We ran ωB97M-V//ωB97X-D3(BJ) on the reactant complex of the gas-phase abstraction Nb((CH3)3CN)(N(CH3)2)3 + CH3 → Nb(CH3C(CH2)(CH3)N)(N(CH3)2)3 + CH4 (doublet) (remark: not checked against measurements) and found that its H(298 K) − ΣH(free reactants, 298 K) is -4.0 kJ mol⁻¹.
We ran r2SCAN on HSE06 geometries on C on Al's site next to Mg on Al's site in α-Al2O3 (R-3c) (charge -1, spin 1/2, about C1 symmetry, nucleus: O with 1 C at 1.41 Å and 3 Al at 1.95 to 2.13 Å, 1.41 Å from the atom with the most spin) (remark: in a test radical the isotropic part was over 25% off the all-electron value) and found that its isotropic ¹⁷O hyperfine constant A_iso is -40.8 MHz and its anisotropic ¹⁷O hyperfine coupling constant b (A∥ = a + 2b) is -10.8 MHz.
We ran harmonic transition-state theory on RPBE//rev-vdW-DF2 on the reaction Ru(hfac)2(CO)2* → Ru(hfac)(CO)2* + hfac* on Ru(0001) precovered with 15.7 Zn per nm² (1.59 nm² cell, hfac: hexafluoroacetylacetonate) (remark: DFT didn't follow the whole path; may be too fast, as any rise to the separated fragments isn't counted) and found that its base-10 logarithm of the reactive sticking coefficient at 300 °C is -24.8.
We ran r²SCAN on F at a vacancy trap on the Mo sublattice of Mo2C (dimolybdenum carbide) (Pbcn, orthorhombic) (F coordinated by 3 Mo and 1 C) (remark: rough, from a coarse k-mesh) and found that its defect relaxation volume is 1.0 Å^3.
We ran r²SCAN on one impact of a neutral 5 eV O atom on structurally rearranged model of a-Si3N4 with F and NH species (normal incidence at 0 K, aimed 0.1 Å off the highest Si, the path missing an F 0.6 Å above the top by 0.69 Å and an Si 0.8 Å below the top by 0.10 Å, when the force on the projectile is largest) (remark: not checked against measurements; one trajectory, not a mean; a learned potential made the glass) and found that its potential energy V (zero for the slab at rest with the projectile far away) is 2.13 eV.
We ran RPBE on r2SCAN geometries on Be_Si in CoSi2 (cobalt disilicide) (Fm-3m, cubic) (remark: not checked against measurements) and found that its solution energy of Be relative to bulk Be and bulk Si is 0.93 eV.
We ran a mean-field microkinetic model on optB88-vdW//rev-vdW-DF2 (worse than guessing on published processes) on thermal ALD of Mo on Mo(110) with Mo(EtCp)2H2 in the first half-cycle and H2 in the second (doses: 10 Pa for 2 s then 100 Pa for 10 s, with 5 s purges) (remark: this model missed its lab check; the precursor already loosens a ligand as it lands; the model has no sink for the precursor's carbon, so any that stays limits growth; no growth of Mo, with solid C favoured; that may be false, as this functional puts deposition too far uphill) and found that its net Mo gain per ALD cycle at a substrate temperature of 200 °C is 0.00 atoms/nm².
When Si–O bond cleavage in the low-k organosilicate cluster model Si(CH3)2(OH)–OSi(OH)3 by HF2⁻ with NH4⁺ in aqueous solution (1 M pre-complexed etchant, +3 explicit H2O, associative route) is calculated with r2SCAN-D4/SMD//B3LYP-D4 (remark: this method missed its lab check), the Gibbs energy of activation at 25 °C taken as the largest increase from the reactants or any preceding minimum is 67.4 kJ mol⁻¹ and the log10(k_Eyring/s⁻¹) per bond at 25 °C with 1 mol/L pre-associated etchant is 1.0.
When a Zn atom (bonded to 4 O; 3.81 Å from the defect) at an O vacancy holding two H (charge 0; as two H on metals; the missing O was bonded to 4 Zn; nearest metals Zn at 2.0 Å, Zn at 2.1 Å, Zn at 2.4 Å, Zn at 2.8 Å and Zn at 2.9 Å) in a-Ga-Zn-O (cation ratio Ga:Zn = 1:5) is calculated with r²SCAN (remark: such values missed their lab check; a learned potential made the glass; includes a lasting rearrangement of the glass), the QCC C_Q for Zn-67 is 20.0 MHz and the EFG asymmetry parameter η is 0.89.
When zinc blende AlN with Si on 4.17% of the cation sites and C on 4.17% of the anion sites (stress-free, one quasi-random Al46Si2C2N46 cell) is calculated with r2SCAN+rVV10 (remark: not checked against measurements), the unit-cell dimension a is 4.366 Å.
When the Sc_Hf–Sc_Hf complex in monoclinic hafnium dioxide (charge 0, atom: Sc with 6 O at 2.06 to 2.25 Å, part of the defect) is calculated with HSE06 ΔSCF on r2SCAN geometries (remark: such values missed their lab check, which had only other elements), the Sc 2p core-level binding energy shift relative to substitutional Sc on the Hf site in charge state -1 is 0.31 eV.
We ran HSE06 on Zn_i in alpha-germanium (at the measured lattice, charge +1, spin 1/2, about Td symmetry, nucleus: Zn with 10 Ge at 2.56 to 2.88 Å, part of the defect and with the most spin) (remark: probably depends on the cell's size; the isotropic part lacks core polarization) and found that its isotropic part of the zinc-67 hyperfine coupling is 853 MHz and its ⁶⁷Zn anisotropic hyperfine constant b (A∥ = a + 2b) is 0.00 MHz.
We ran r2SCAN+rVV10//rev-vdW-DF2 on Ir(100) with adsorbed CCF (remark: the same calculation in rev-vdW-DF2 missed its lab check) and found that its E_form (ref. CH4(g), HF(g), H2(g)) is 2.78 eV.
When the etch reaction FeCl2(s) + 2 NH3(g) → FeCl2(NH3)2(g) of FeCl2 in its bulk form (C2/m) is calculated with RPBE//r2SCAN+rVV10 (remark: only r2SCAN+rVV10 has a lab check's verdict), the overall energy of reaction per atom etched is -0.77 eV.
We ran r2SCAN+rVV10 on Mg and Zr co-doped wurtzite AlN (16.7% and 16.7% of cation sites, respectively) ((0001) film, -3% biaxial strain, Al32Mg8Zr8N48 SQS cell, homogeneous polarization switching via the h-BN-like structure) (remark: this method missed its lab check; real films switch at far lower fields) and found that its intrinsic Ec from the steepest slope of the path (forward) is 37.7 MV/cm and its homogeneous-switching coercive field from the path's steepest slope, backward is 37.0 MV/cm.
When SiH3Cl on Si-terminated tetragonal MoSi2(112) with 2.4 (CH3)3CN nm⁻² preadsorbed (lateral cell area: 1.65 nm²) is calculated with rev-vdW-DF2 (remark: this method missed its lab check on clean surfaces; the clean surface's cell may differ in width), the ΔE_ads relative to the clean surface (positive = weaker adsorption) is 0.00 eV.
When the reaction SiH4 → SiH3* + H* (dissociative adsorption) on bare Ta(110) surface (lateral cell area of 1.23 nm²) is calculated with rev-vdW-DF2//r2SCAN+rVV10 (remark: not checked against measurements; other bonds change too), the E_rxn (product vs. separated reactants) is -3.67 eV.
We ran ωB97M-V/SMD//B3LYP-D4 on Si–N bond cleavage in the silicon nitride cluster model Si(NH2)2(OH)-N(SiH3)2 by F⁻ with NH4⁺ in aqueous solution (1 M pre-complexed etchant, +3 explicit H2O, associative route) (remark: this method missed its lab check; probably overstates the barrier, as another protonated group would leave first; ωB97M-V's Si-N barriers are far below those from measured etch rates) and found that its electronic part (gas phase) of the Gibbs activation barrier at 25 °C is 94.7 kJ mol⁻¹, its ΔΔG‡_solv (continuum model, 25 °C) is -5.3 kJ mol⁻¹, its zero-point energy contribution to the Gibbs free energy of activation at 25 °C is -15.4 kJ mol⁻¹, its thermal enthalpy term ΔH‡_therm of the Gibbs energy of activation at 25 °C is -1.2 kJ mol⁻¹ and its entropy correction (-TΔS) to the Gibbs activation energy at 25 °C is 1.8 kJ mol⁻¹.
We ran G0W0@ωB97X-D3(BJ)//ωB97X-D3(BJ) on gaseous SrCp (name: (cyclopentadienyl)strontium) (remark: not checked against measurements) and found that its ionisation energy of occupied level 1, counted from the highest, degenerate levels grouped is 5.2 eV, its ionisation energy of occupied level 2, counted from the highest, degenerate levels grouped is 8.4 eV, its ionisation energy of occupied level 3, counted from the highest, degenerate levels grouped is 12.7 eV, its ionisation energy of occupied level 4, counted from the highest, degenerate levels grouped is 12.8 eV, its ionisation energy of occupied level 5, counted from the highest, degenerate levels grouped is 13.3 eV and its ionisation energy of occupied level 6, counted from the highest, degenerate levels grouped is 17.2 eV.
We ran CCSD(T)//ωB97X-D3(BJ) on NbF5 + GeH2 → Nb(GeH2F)F4 (insertion, gas phase) (remark: the same calculation in ωB97M-V missed its lab check on activation energies; its basis overbinds saddles with such heavy atoms, so the barrier is probably too low) and found that its TS enthalpy at 298 K relative to separated reactants (singlet pathway, step 2 of 2) is -69.0 kJ mol⁻¹.
We ran HSE06 on a near-interface V_Si for SiO2 on polar-face 4H-SiC (model 4) (1.3 Å from the SiO2/4H-SiC(000-1) interface (C face, interface 2), on the SiC side, site bonded to 4 C) (remark: one site in one model; one charge is only metastable; the defect moves or rebonds away from this site; this method missed its lab check) and found that its optical charge-transition level from charge -1 to -2, relative to the 4H-SiC VBM is 3.79 eV, its ionic relaxation energy in charge state -2 after a vertical transition from charge state -1 is 0.28 eV, its optical charge-transition level from charge -2 to -1, relative to the 4H-SiC VBM is 2.66 eV, its ionic relaxation energy in charge state -1 after a vertical transition from charge state -2 is 0.85 eV and its ΔQ (-1/-2) is 1.5 amu^½ Å.
We ran DD-PBE0 on HSE06 geometries on the v_O–Ag_Zn complex in B4 zinc(II) oxide (charge 0, spin 1/2, about Cs symmetry, nucleus: O with 4 Zn at 1.94 to 2.01 Å, 4.06 Å from the atom with the most spin, mean of 2 alike) (remark: this charge is never the stable one) and found that its isotropic ¹⁷O hyperfine constant A_iso is -13.4 MHz, its anisotropic ¹⁷O hyperfine coupling constant b (A∥ = a + 2b) is -4.41 MHz, its nuclear quadrupole coupling constant of ¹⁷O is -0.81 MHz and its ∫(ρ↑ − ρ↓) dV over the atom's Voronoi cell is 0.027 electrons.
We ran HSE06 on In on Si's site next to S on Si's site in diamond cubic Si (Fd-3m) (charge 0, spin 1/2, about C3v symmetry, nucleus: Si with 4 Si at 2.35 to 2.37 Å, 3.76 Å from the atom with the most spin, mean of 6 alike) (remark: probably depends on the cell's size) and found that its ∫(ρ↑ − ρ↓) dV over the atom's Voronoi cell is 0.015 electrons, its site-projected net spin of s character (PAW sphere) is 0.002 electrons, its Np↑ − Np↓ in the atom's PAW sphere is 0.002 electrons and its d-orbital spin population in the atom's PAW sphere is 0.001 electrons.
We ran HSE06 on the F_O–Al_Zr complex in monoclinic zirconium oxide (P21/c, monoclinic) (charge +1, spin 1/2, on the O site with 3 Zr at a mean 2.09 Å, about C1 symmetry, nucleus: Zr with 7 O at 2.03 to 2.32 Å, 2.13 Å from the atom with the most spin) (remark: a lower, rearranged state exists) and found that its quadrupolar coupling constant of ⁹¹Zr is -28.5 MHz, its EFG asymmetry parameter η is 0.08, its ∫(ρ↑ − ρ↓) dV over the atom's Voronoi cell is -0.017 electrons, its site-projected net spin of s character (PAW sphere) is -0.003 electrons, its Np↑ − Np↓ in the atom's PAW sphere is -0.001 electrons and its d-orbital spin population in the atom's PAW sphere is -0.013 electrons.
We ran r2SCAN+rVV10 on the etch step (*O)3SiF + HF(g) → (*O)2SiF2 + *OH (HF breaking the Si-O back bond) on α-quartz SiO2(10-10) with 7.6 vicinal silanols per nm² (1.31 nm² cell) (remark: charges from the smooth valence density) and found that its Bader charge on the reacting O in the TS is -1.55 e, its Bader charge on the reacting Si in the TS is 3.26 e, its Bader charge on the reacting F in the TS is -0.80 e and its Bader charge on the reacting H in the TS is 0.69 e.
We ran r²SCAN on an O atom (bonded to 3 In and 1 Zn; 3.99 Å from the defect) at an O vacancy (charge 0; the missing O was bonded to 4 In; nearest metals In at 1.7 Å, In at 2.1 Å, In at 2.1 Å, In at 2.3 Å and Ga at 3.3 Å) in amorphous 3:2:1 indium-gallium-zinc oxide (remark: not checked against measurements; a learned potential made the glass; with the core hole its sign may differ) and found that its initial-state ΔBE(O 1s) vs. the O mean in the defect-free film is -0.22 eV and its defect-induced initial-state shift in the O 1s binding energy of the same atom is 0.03 eV.
We ran HSE06 on a near-interface O vacancy with added NH, for a-Al2O3 on a-InGaZnO4 (a-Al2O3 side of interface 1, d = 0.6 Å) (remark: one site in one model; the passivant doesn't stay bonded at the defect; its depth differs with its charge; this method missed its lab check) and found that its E(+1/0) − EV, with EV of amorphous InGaZnO4 is 1.25 eV.
We ran HSE06 on Zr on Al's site next to a vacancy of Al in wurtzite AlN (P63mc) (charge +1, spin 3/2, about Cs symmetry, nucleus: Al with 4 N at 1.87 to 1.88 Å, 1.87 Å from the atom with the most spin, mean of 2 alike) (remark: the ground state is unsure) and found that its ∫(ρ↑ − ρ↓) dV over the atom's Voronoi cell is 0.000 electrons, its site-projected net spin of s character (PAW sphere) is -0.003 electrons, its Np↑ − Np↓ in the atom's PAW sphere is -0.005 electrons and its d-orbital spin population in the atom's PAW sphere is 0.005 electrons.
When the band of the antisymmetric La-O stretch of O bonded to Hf and three La (one mode per cell) at the reacting site after the step O-HfCl3* + H2O → O-HfCl2(OH)* + HCl (earlier: HfCl4 binds at O-H and loses Cl as HCl) on hydroxylated hexagonal La2O3(0001), with 10.0 OH per nm² (1.2 nm² cell) is calculated with rev-vdW-DF2 (remark: one of several forms of this termination; the product may have lower forms), the average interatomic distance in the bonds that stretch is 2.474 Å.
When Ni_i in 4H-silicon carbide (polytype 4H, +1 charge state, 1 unpaired electron, without free-carrier scattering, averaged over all directions) is calculated with PBEsol (partly with r2SCAN force constants) + T-matrix and Boltzmann transport (remark: the same calculation in r2SCAN missed its lab check on dopants that give free carriers; the defect's scattering is probably a little low; leaves out scattering by the defect's spin or reorientation; rough, as its electronic state depends on the k-points; sensitive to a small gap between the defect's levels), the defect concentration for a 10% reduction in lattice thermal conductivity at 300 K is 1.7e+18 per cm³ and the defect concentration for a 50% reduction in lattice thermal conductivity at 300 K is 4.8e+19 per cm³.
We ran ωB97M-V//ωB97X-D3(BJ) on the gas-phase oxidative addition Ru(CH2CHCHCH2)(CO)2 + CH4 → RuH(CH2CHCHCH2)(CH3)(CO)2 and found that its Eckart tunneling correction factor for the highest transition state at 100 °C is 1.5, its Eckart tunneling correction factor for the highest transition state at 200 °C is 1.3, its Eckart tunneling correction factor for the highest transition state at 300 °C is 1.2 and its Eckart tunneling correction factor for the highest transition state at 400 °C is 1.1.
When the reaction TiCpCl3* + H* → TiCpCl2* + HCl* on Si-terminated C54-TiSi2(111) precovered with 13.9 H per nm² (1.36 nm² cell) is calculated with RPBE//rev-vdW-DF2 (remark: the surface itself rearranges; may include a further rebuilding of the surface; the clean surface's value is doubtful; it binds differently on the clean surface), the ΔΔE_TS (covered − clean, each vs. gas phase) is 0.02 eV.